Simulation summary

Calculations on a Zn atom (bonded to 5 O; 3.96 Å from the defect) at interstitial H (charge -1; as H on metal; nearest metals Ga at 1.6 Å, Ga at 2.5 Å, In at 2.7 Å, Ga at 3.2 Å and Ga at 3.8 Å) in amorphous InGaZnO4 of low density (5.24 g/cm³) with r2SCAN meta-GGA (remark: such values missed their lab check; a learned potential made the glass; usually not the lowest form at this charge) yield a ⁶⁷Zn NQCC (C_Q) of 16.2 MHz and a ηQ of 0.82.